{"compound": "interstitial H in the SiO₂/Ge(001) interface region", "system": "depth of 2.4 Å in amorphous SiO₂ from interface 2, 1 O neighbor(s) in charge state +1, 1 H neighbor(s) in charge state -1", "method": "HSE06", "remark": "one site in one model; one charge is only metastable; the defect moves or rebonds away from this site; this method missed its lab check", "charge transition level above the Ge VBM for 0 → -1, at the fixed geometry of the initial charge state [eV]": 0.26, "relaxation energy after the vertical transition from charge 0 to -1 [eV]": 0.40, "1D configuration coordinate offset ΔQ, charge states 0/-1 [amu^½ Å]": 4.7}